Computed values

## BaSr2O3 (C2/m, no. 12)
RS-DDH+SOC results
theoretical band gap: 5.07 eV